DFT results

PBEsol on HSE06 geometries gives Mg incorporated on the Si sublattice complexed with N incorporated on the C sublattice in 4H-silicon carbide (4H polytype, charge 0, spin 1/2, on the hexagonal site of C and the quasi-cubic site of Si, about C1 symmetry, nucleus: Si with 4 C at 1.85 to 1.88 Å, 1.85 Å from the atom with the most spin, mean of 2 alike) a Voronoi atomic spin population ρ of 0.009 electrons.

PBEsol on HSE06 geometries predicts that C incorporated on the O sublattice complexed with an interstitial Cu atom in monoclinic hafnia (P2_1/c, no. 14) (charge 0, spin 1/2, on the O site with 4 Hf at a mean 2.20 Å, about C1 symmetry, nucleus: Cu with 1 C at 1.87 Å, 2 O at 1.91 to 1.98 Å and 3 Hf at 2.59 to 2.72 Å, part of the defect, 1.87 Å from the atom with the most spin) has a Voronoi atomic spin population ρ of 0.127 electrons.